With rev-vdW-DF2//r2SCAN+rVV10, we obtain for MoCl5 adsorbed on a full inhibitor layer of butyltrihydroxysilane (bound by Si(nBu)(OH)3 + H* → SiC4H11O2* + H2O; 2.8 per nm²), less one molecule per cell, on a-SiO2 slab with 4.1 surface OH per nm² (supercell area of 1.45 nm²) (remark: not checked against measurements; one patch of a glass that a learned potential made; the slab has a lower form) a molecular adsorption energy (negative if bound) of -1.21 eV.